DFT results

With optB88-vdW//rev-vdW-DF2, we obtain for the surface reaction cyclo[CH2CH2CH2CHCH](ads) → cyclo[CH2CH2CHCHCH](ads) + H(ads) on Ru(10-15) (remark: the same calculation in rev-vdW-DF2 missed its lab check) an intrinsic activation energy of the surface step, from the adsorbed reactant of 0.21 eV and a transition-state energy relative to the gas-phase reactant of -1.70 eV.
Calculations on the surface reaction CH3C* → CH2C* + H* on the Ni-terminated δ-Ni2Si(100) surface (axes b < a < c) with optB88-vdW//rev-vdW-DF2 (remark: the same calculation in rev-vdW-DF2 missed its lab check) yield an intrinsic activation energy of the surface step, from the adsorbed reactant of 0.47 eV.
Calculations on the loss of one O atom from adsorbed MoOCl3 to the Mo(321) surface, leaving MoCl3* and O* with rev-vdW-DF2 (remark: this method missed its lab check; it probably has a faster way to split; a reactant or product has no intact minimum; further bonds break past the saddle) yield an intrinsic activation energy of the surface step, from the adsorbed reactant of 0.52 eV and a transition-state energy relative to the gas-phase reactant of -5.93 eV.
With optB88-vdW//rev-vdW-DF2, we obtain for the reaction SiHCl3* → SiHCl2* + Cl* on Si-terminated tetragonal MoSi2(112) (remark: the same calculation in rev-vdW-DF2 missed its lab check) an intrinsic activation energy of the surface step, from the adsorbed reactant of 0.65 eV and a transition-state energy relative to the gas-phase reactant of 0.15 eV.